Calculated properties

- CoNiGe in P-62m, (10-10) surface, 22.8 Å film: PBEsol (remark: doubtful) surface energy 2.04 J/m2
- ZrBi in P4/nmm, tetragonal, (0 0 1) face, thickness t = 18.8 Å: LDA (remark: doubtful: it includes the strain energy of another functional's geometry) surface energy 0.42 J/m2
- ZnAlSbTe in R3m, (11-20) surface, 4.3 Å film: r2SCAN surface energy 0.40 J/m2
- Rh3Ga in I4/mmm, tetragonal, (1 0 0) face, thickness t = 5.7 Å: PET-MAD-S 1.6 (machine-learned potential) surface energy 2.16 J/m2
- Fe4B3 in C2/c, monoclinic, (0 0 1) face, thickness t = 11.1 Å: PBEsol surface energy 3.80 J/m2
- LuPb2 in I4/mmm, tetragonal, (1 0 1) face, thickness t = 14.5 Å: LDA (remark: doubtful: it includes the strain energy of another functional's geometry) surface energy 0.80 J/m2
- pyrite-type LiO2, (0 0 1) face, thickness t = 4.8 Å: r²SCAN+D4 (remark: doubtful: the cells may be in different spin or electronic states, so their differences needn't come from the stated change) surface energy 0.14 J/m2
- Hf2Rh2Au in P4/mbm, tetragonal, (1 0 0) face, thickness t = 7.4 Å: PET-OMat-S (machine-learned potential) surface energy 1.67 J/m2
- MgV2Se4 in C2/m, (010) surface, 5.1 Å film: r2SCAN (remark: doubtful: it includes the strain energy of another functional's geometry) surface energy 0.34 J/m2
- Pt2Pd2Sn in C2/m, monoclinic, (1 1 0) face, thickness t = 10.2 Å: PET-OMat-S (machine-learned potential) surface energy 1.55 J/m2
- MgCu2SiSe3Te in Cm, monoclinic, (0 1 0) face, thickness t = 16.3 Å: LDA (remark: doubtful: it includes the strain energy of another functional's geometry) surface energy 0.74 J/m2
- YSc2Sb3 in I4/mmm, tetragonal, (1 0 0) face, thickness t = 4.2 Å: LDA (remark: doubtful: it includes the strain energy of another functional's geometry) surface energy 1.09 J/m2
- Zr2Ag3 in I4/mmm, (110) surface, 7.1 Å film: PBEsol surface energy 1.58 J/m2
- Rh2O3 in Pbcn, orthorhombic, (0 1 0) face, thickness t = 10.3 Å: vdW-DF2 (remark: doubtful: it includes the strain energy of another functional's geometry) surface energy 1.64 J/m2
- Cs2SnCl2At2 in I4/mmm, tetragonal, (1 0 0) face, thickness t = 8.3 Å: HSE06 surface energy 0.14 J/m2
- Ca2MoN3 in P-1, triclinic, (0 0 1) face, thickness t = 11.8 Å: HSE06 surface energy 0.88 J/m2